DFT results

With SevenNet-l3i5 (machine-learned potential), we obtain for layered perovskite Sr2MoO4 (I4/mmm) (-0.8% biaxial strain in the (100) plane) a mean atomic volume of 15 Å³/atom. With HSE06 hybrid DFT, we obtain for a sheet of GaTe a valence band maximum below the vacuum level of 5.7 eV.